Simulation summary

When the etch step (*O)3SiF + CF4(g) → (*O)2SiF2 + *OCF3 (CF4 breaking the Si-O back bond) on amorphous SiO2 surface with 4.1 fluorine atoms per square nanometer (reacting Si: initial d(Si-F) = 1.56 Å, d(Si-O) = 1.61, 1.62, 1.64 Å, 1.64 Å bond broken, 1.45 nm² supercell) is calculated with r2SCAN+rVV10 (remark: one patch of a glass that a learned potential made; one site of one small amorphous model; the surface is metastable, as it has a lower form), the Si-F distance at the transition state (a bond that the reaction forms) is 1.69 Å, the O-C distance at the transition state (a bond that the reaction forms) is 2.38 Å, the fluorine–carbon separation in the transition state for the bond that breaks is 2.34 Å and the silicon–oxygen separation in the transition state for the bond that breaks is 1.77 Å.